Calculated properties

hydroxylated monoclinic HfO2(001), with 7.6 bridging OH per nm², then modified (OH replaced by Cl: 1.9 per nm²), recoil ejection of HfCl from the surface, HfCl given 20.37 eV along the outward surface normal as one unit, bound by 5 Hf-O bonds, Hf 2.25 Å beneath the top atom, 1.06 nm² cell, T = 0 K, one MD run, leaving fragment counted as the kicked atoms and any ligands that stayed on them, without those that detached; r2SCAN molecular dynamics (remark: may be off, as the trajectory didn't conserve energy well); sum of the atomic-sphere magnetic moments of the departing fragment at 13.3 fs 0.00 μ_B; sum of the atomic-sphere magnetic moments of the departing fragment at 25.3 fs 0.00 μ_B; sum of the atomic-sphere magnetic moments of the departing fragment at 40.3 fs 0.00 μ_B; sum of the atomic-sphere magnetic moments of the departing fragment at 56.8 fs 0.00 μ_B; sum of the atomic-sphere magnetic moments of the departing fragment at 74.8 fs 0.00 μ_B; sum of the atomic-sphere magnetic moments of the departing fragment at 95.8 fs 0.00 μ_B